Calculated properties

| compound | symmetry | functional | remark | mh* (harmonic average over directions) [m0] |
|---|---|---|---|---|
| tetragonal ordered Hf0.5Zr0.5O2 | P4/nbm | DFT-PBEsol | doubtful | 2.182 |